First-principles data

the elementary step C2H2* → 2CH* on the Rh(211) surface was studied in optB88-vdW//rev-vdW-DF2 (remark: not checked against measurements), where its reaction energy relative to isolated adsorbed species, without coadsorbate interactions equals -0.16 eV.

The reaction MoOCl4 → MoOCl3* + Cl* on bare WC(0001), ending in W (A = 0.88 nm² per cell) was studied in r2SCAN+rVV10 (remark: not checked against measurements), where its reaction energy from the separated reactants to the adsorbed products equals -6.37 eV.

Within HSE06-D3(BJ)//r2SCAN+rVV10, the reaction N-H* + HfCl4 → N-HfCl3* + HCl at a full inhibitor layer of CF3COOH (bound by CF3COOH + NH2* → C2O2F3* + NH3; 3.4 per nm²) on NH2/NH-terminated amorphous Si3N4 (4.3 NH2/nm², 4.3 NH/nm²) (A = 1.16 nm² per cell) (remark: not checked against measurements; its edge-sharing tetrahedra may be unusually reactive; one patch of a glass that a learned potential made; the slab has a lower form) is found to have a reaction energy from the separated reactants to the adsorbed products of 0.23 eV and an overall reaction energy, separated reactants to separated products of 0.11 eV.

Within r2SCAN+rVV10//rev-vdW-DF2, bond scission in MoOCl4* yielding MoOCl3* + Cl* on hexagonal MoSi2(10-11) terminated by Si atoms (remark: this method puts whole depositions too far uphill) is found to have a reaction energy relative to isolated adsorbed species, without coadsorbate interactions of -0.67 eV.